Computed values

InPd2Ti (No. 225), (110) facet, thickness t = 11.2 Å / DFT-HSE06 / calculated band gap: 0.00 eV
ordered Mg0.5Hg0.5S (No. 166), I dopant on a S site (IS), substitution level 1/14 / DFT-r2SCAN / substitution energy: 1.47 eV
Ni5Pt2Fe3 (No. 123), Al dopant on a Ni site (AlNi) (site 2 of 3), with 10% aluminum / DFT-PBEsol / density of states within about 0.4 eV of the Fermi level: 1.041 states/eV per atom / spin polarisation near the Fermi level: -38.66 % / net spin moment of the cell: 21.75 μB / largest spin moment on one atom: 2.737 μB
Al2In2As3Sb (No. 156), Ge dopant on a Sb site (GeSb), substitution level 1/4 / DFT-HSE06 / calculated widest gap near the Fermi level: 0.696 eV / calculated gap between filled and empty levels: 0.000 eV
PtRh (No. 141) / OFR2 / density of states within about 0.2 eV of the Fermi level: 1.714 states/eV per atom / mean Fermi velocity: 3.750 10⁵ m/s
AgYOSe (No. 166) / SevenNet-l3i5 (machine-learned potential) / energy of formation: -1.88 eV per atom
Al4GaP2As3 (No. 160), (11-20) facet, thickness t = 4.0 Å / r2SCAN+SOC / electron affinity: 3.63 eV
FrRb3Te2 (P-4m2) / DFT-r2SCAN / lattice constant a: 6.161 Å / lattice constant c: 8.713 Å
AlGaBAs3 (No. 44), (010) facet, thickness t = 11.3 Å / HSE03 (remark: doubtful: it includes the strain energy of another functional's geometry) / surface energy: 0.69 J/m²
Al5NAs4 (No. 8), neutral As-on-Al antisite (AsAl) (site 2 of 5), 50 atoms per supercell / DFT-HSE06 (remark: doubtful) / calculated gap between filled and empty levels: 0.400 eV
LaCaSe2 (No. 141), (001) facet, thickness t = 17.8 Å / DFT (LDA) (remark: doubtful: the k-mesh, or the interpolation on it, may be too coarse) / density of states within about 0.2 eV of the Fermi level: 0.367 states/eV per atom
Rh8V (No. 139), (110) facet, thickness t = 11.3 Å / DFT-PBEsol / surface energy: 2.68 J/m²
MgMoIr2 (P4/mmm), Pd substituting for Ir, 1 in 16 / DFT-HSE06 / substitution energy: -0.05 eV
CuAg4 (No. 15), (001) facet, thickness t = 9.2 Å / DFT-HSE06 / calculated band gap: 0.00 eV
CuAg2AsSe4 (No. 82), P dopant on an As site (PAs), substitution level 1/5 / HISS / calculated gap between filled and empty levels: 1.297 eV
In2Pt2Sr (No. 2), Al dopant on an In site (AlIn) (4-fold site), substitution level 1/12 / DFT-HSE06 / density of states within about 0.4 eV of the Fermi level: 0.398 states/eV per atom
titanium orthosilicate (TiSiO4) (No. 216), neutral interstitial H atom (H_i), 24 atoms per supercell / DFT-PBEsol / net spin moment of the cell: 1 μB / largest spin moment on one atom: 0.918 μB
Ag3Cl4F2 (Imm2) / r2SCAN+D3(BJ) / mean distance from Cl to its 2 nearest neighbours: 2.432 Å
Pt3ZrMg2 (No. 123) / LAK / density of states within about 0.4 eV of the Fermi level: 0.473 states/eV per atom
CuTiZr (No. 129), (100) facet, thickness t = 6.1 Å / DFT-r2SCAN / mean distance to the nearest neighbour: 2.657 Å / distance between the film's outermost nuclei: 4.475 Å / shortest distance between two atoms: 2.575 Å
Hf4C2AsSe (No. 187), (11-20) facet, thickness t = 8.5 Å / r2SCAN+SOC / density of states within about 0.2 eV of the Fermi level: 0.434 states/eV per atom
Zn8LaCa3 (No. 143), neutral Ca vacancy (VCa) (next to 3 Ca, 1 La and 12 Zn), 36 atoms per supercell / HSE12s / density of states within about 0.4 eV of the Fermi level: 0.407 states/eV per atom
SrPtIn4 (Cmcm), (110) surface, 4.4 Å film / DFT-HSE06 / calculated band gap: 0.00 eV
Sn2CdHgSe4 (Pm) / SCAN0 (remark: doubtful: it includes the strain energy of another functional's geometry) / energy of mixing from SnHgSe2 and SnCdSe2 in the R3m structure: 0.960 meV/atom
Ga3Fe13 (No. 38) / DFT-r2SCAN / density of states within about 0.4 eV of the Fermi level: 0.518 states/eV per atom / spin polarisation near the Fermi level: -38.38 % / largest spin moment on one atom: 2.728 μB
BaBi4O6Cl2 (I4/mmm) / HSE03 / density of states within about 0.4 eV of the Fermi level: 0.075 states/eV per atom
Pt2Cu13 (P-1), (001) surface, 10.9 Å film / SG4 / density of states within about 0.2 eV of the Fermi level: 0.342 states/eV per atom
PdY2Ca (No. 123), (110) facet, thickness t = 5.0 Å / DFT-PBEsol / density of states within about 0.2 eV of the Fermi level: 1.078 states/eV per atom
CoMn3 (No. 123), (110) facet, thickness t = 5.9 Å / DFT-PBEsol (remark: doubtful) / work function: 4.92 eV
Sn2Zn6Sc6Si (No. 12) / DFT (LDA) / energy of formation: -0.51 eV per atom
PbBa2 (No. 62), (001) facet, thickness t = 10.6 Å / DFT-PBEsol / work function: 2.25 eV
Ga3AlIn2N6 (No. 6) / DFT-r2SCAN / volume: 12.5 Å³ per atom